With rev-vdW-DF2//r2SCAN+rVV10, we obtain for the reaction O-SiH(NMe2)2* + H2O → O-SiH(NMe2)(OH)* + HNMe2 (co-reactant's ligand exchange; following O-H* + SiH(NMe2)3 → O-SiH(NMe2)2* + HNMe2; the grafted Si is bonded to one O of the surface) on hydroxylated m-HfO2(-111) slab carrying 2.3 terminal OH and 2.3 bridging OH groups per square nanometre (simulation box cross-sectional area: 1.31 nm2) (remark: r2SCAN+rVV10 missed its lab check on barriers; a higher saddle may lie on the way; the barrier may be largely the molecule's release from another site; the by-product is still bonded) a reverse barrier (from the adsorbed products) of 0.56 eV. Calculations on the etch step PF3(g) → F (on 1 Al) + PF2 (on 2 Al and 1 O) (PF3 breaking its P-F bond) on adsorbate-free (1-102) surface of alpha-phase Al2O3 (simulation box with 1.22 nm² in-plane area) with rev-vdW-DF2//r2SCAN+rVV10 (remark: not checked against measurements; the path starts from an adduct; the saddle covers only a later part of the step; the saddle covers only part of the step) yield a reverse barrier of 0.15 eV. Calculations on the etch step (*O)SiF3 + HF(g) + H2O(g) → *OH + H2O(g) + SiF4(g) (HF breaking the last Si-O back bond, with H2O as the proton's relay; once the site has reacted with 2 HF) on α-cristobalite SiO2(101) with 4.9 NH2 per nm² (1.63 nm² cell) with HSE06-D3(BJ)//r2SCAN+rVV10 with a ωB97M-V cluster correction (remark: r2SCAN+rVV10 missed its lab check on barriers; a higher saddle may lie on the way; a lower path may exist; the saddle covers only a later part of the step; the saddle covers only part of the step; the surface is metastable, as it has a lower form) yield a reverse barrier (from the adsorbed products) of 0.42 eV. Calculations on the reaction AsH2C(CH3)3(g) → AsHC(CH3)3* + H* (dissociative adsorption) at the two atoms of one dimer (bare As and bare As) on clean GaAs(001)-c(4×4)β (the dimer is the middle one of its block, 1.28 nm² cell) with r2SCAN+rVV10 (remark: this method missed its lab check on barriers; other bonds change too) yield a reverse barrier of 0.78 eV. With HSE06-D3(BJ)//r2SCAN+rVV10, we obtain for the etch step (*Si)SiF3 → *SiF + SiF2(g) (SiF2 leaving; once the site has reacted with 2 HF) on (110)-oriented silicon in which every top surface atom carries one H atom (simulation box with 1.25 nm² in-plane area) (remark: r2SCAN+rVV10 missed its lab check on barriers; a lower path may exist; may include the relief of strain in an etched pit) a reverse barrier (from the adsorbed products) of 1.13 eV. Calculations on a Si DB backed by three O atoms near the Si0.5Ge0.5(001)/SiO2 interface, Si0.5Ge0.5 strained to Si (3.6 Å into the amorphous SiO2 from interface 2, total charge 0, reaction: Si-F + H2O → Si-OH + HF) with HISS (remark: one path at one site in one model; the products have a lower arrangement; not checked against measurements) yield a reverse barrier of 0.70 eV and a reaction energy (final less initial state) of 0.69 eV. With RPBE, we obtain for a threefold-coordinated Si atom with one dangling bond and three C neighbours, near the interface between SiO2 and 4H-SiC(11-20) (0.8 Å into the 4H-SiC from interface 1, total charge 0, reaction: Si-H + H′2 → Si-H′ + HH′) (remark: one path at one site in one model; an end point may not be fully relaxed; the path dips below its end; the products have a lower arrangement; the same calculation in HSE06 missed its lab check) a reverse barrier of 2.42 eV and a reaction energy (final less initial state) of 0.16 eV. Calculations on a Si dangling bond (backed by three Si, a centre of the Pb family) near the interface of SiO2 on Si(110) (0.9 Å into the Si from interface 1, total charge 0, reaction: Si• + H2S → Si-SH + H) with r2SCAN+rVV10 (remark: one path at one site in one model; the bonds that change differ from those named; the released atom ends up bonded, not free; the products have a lower arrangement; not checked against measurements) yield a reverse barrier of 0.55 eV.